Mn$_2$CdCs$_3$Cl$_9$ (space group P$\bar{3}$m1) by r²SCAN+U+rVV10 -> first-neighbor distance r(Mn–Cl) 2.53 angstrom, first-neighbor distance r(Cd–Cl) 2.62 angstrom, first-neighbor distance r(Cs–Cl) 3.62 angstrom
RaGdCuTe3 (space group Cmcm) by r²SCAN+rVV10 -> atomic volume 32.2 Å³ per atom
NaB$_3$SeO$_7$ (space group P2$_1$/c) by r²SCAN shifted to the HSE06 gap -> direct absorption edge (α = 1 μm⁻¹) 6.14 eV, theoretical absorption onset relative to the band gap 0.04 eV, direct absorption edge (α = 10 μm⁻¹) 6.38 eV, α at 589 nm (direct transitions only) 0.00 per μm, ideal solar cell efficiency for a 0.5 μm thick absorber with direct absorption only 0.0 %
SnGeVO6 (space group P42nm) by r²SCAN+U -> hydrostatic pressure coefficient of the energy gap 2.8 meV/GPa, theoretical change in band gap per unit volumetric strain -0.66 eV, theoretical direct band gap deformation potential ∂E$_g$,dir/∂ln V -0.43 eV, logarithmic volume derivative of the magnetic moment 0.60, B 238 GPa
Al$_3$AgPt$_4$La$_2$ (space group P$\bar{4}$m2) by r2SCAN -> density of states at the Fermi level 0.54 per eV per atom
InAuRa$_2$O$_4$ (space group P4/mmm) by r2SCAN -> electron effective mass m$_n$* (density of states) 0.28 mₑ, effective conduction band density of states (300 K) 3.8e+18 per cm³, gap to the next-higher conduction band 2.62 eV, m$_h$ 3.0 mₑ, effective hole mass for density of states calculations 9.0 mₑ, effective density of states in the valence band at 300 K 6.8e+20 per cm³
Ni$_5$Ge (space group C2/m) by r2SCAN -> Ni–Ni nearest-neighbor distance 2.45 angstrom, first-neighbor distance r(Ni–Ge) 2.46 angstrom
MoKP$_2$O$_7$ (space group P2$_1$/c) by r²SCAN+U shifted to the HSE06 gap -> direct absorption edge (α = 1 μm⁻¹) 4.23 eV, theoretical absorption onset relative to the band gap 0.09 eV, direct absorption edge (α = 10 μm⁻¹) 6.06 eV, α at 589 nm (direct transitions only) 0.00 per μm, ideal solar cell efficiency for a 0.5 μm thick absorber with direct absorption only 0.0 %